Computed values

compound; symmetry; method; average nearest-neighbor distance at the 3-coordinate Al site [Å]
CaTlAlN2; Cm; PBEsol; 1.989